Simulation summary

- (100) Cd4 Mg1 O5 surface (space group I$\bar{4}$), 15.7 Å film: DFT (r2SCAN) EA 5.58 eV
- BeCN2, (100) film, about 9 Å thick (on the ordered crystal's own axes): sX-LDA EA 1.99 eV
- (010) Cu3 Nb2 O8 surface (space group P$\bar{1}$), 4.8 Å film: hybrid DFT (HSE06) (remark: not the ground state) EA 6.07 eV
- (010) O6 Pb1 Sn1 Sr2 surface (space group P2$_1$/c), 11.8 Å film: DFT (r2SCAN) EA 5.13 eV
- Ga4AlAs5 (space group Imm2), (100) surface, 6.0 Å film: DFT (r2SCAN) EA 4.79 eV
- (11$\bar{2}$0) Be1 Cd1 S1 Se1 surface (space group P3m1), 9.5 Å film: hybrid DFT (HSE06) EA 3.23 eV
- aluminum niobate (AlNbO$_4$) (space group C2/c), (010) surface, 10.1 Å film: DFT (r2SCAN) EA 3.98 eV
- Ba2 Cu2 O3, (100) slab, about 13 Å thick (on the ordered crystal's own axes), with Sr for the outermost Ba: hybrid DFT (HSE06) EA 1.71 eV
- SnBiSbTe4, sheet: MS1 EA 4.34 eV
- ScIn3AlN5 (space group Imm2), (100) surface, 5.1 Å film: DFT (r2SCAN) (remark: doubtful: the cell's symmetry or starting geometry may have kept it from a lower structure) EA 4.40 eV
- Mo1 S3 Se1 W1, nanosheet: DFT (PBEsol) (remark: doubtful) EA 4.20 eV
- (010) Ca3 Cu2 O5 surface (space group Immm), 5.7 Å film: WC EA 3.49 eV